the aqueous equilibrium [Hg(C2H3O2)(H2O)3]⁺ + C2H3O2⁻ ⇌ [Hg(C2H3O2)2(H2O)2] + H2O, ligand, in any protonation state: acetate | PBE0-D3(BJ)/SMD//B3LYP-D4 with no outer waters (remark: the same calculation in ωB97M-V/SMD missed its lab check; the method's mean absolute error on like measurements is 10.0 log units) | log K for binding at 25 °C: 11.8
the aqueous oxidation of the Cd-Te bond of Cd(OH)(H2O)2-TeH (a cluster model of CdTe) by Br2, 3 further explicit waters, etchant at 1 mol/L, multistep oxidation | ωB97M-V/SMD//B3LYP-D4 (remark: this method missed its lab check; the vibrations don't confirm a saddle; a structure keeps a stray imaginary mode; includes the metal's uptake of water; the metal may hold too few waters) | electronic energy of the fourth transition state relative to the separated reactants (Cd-Br forms and Cd-Te breaks): -241.4 kJ/mol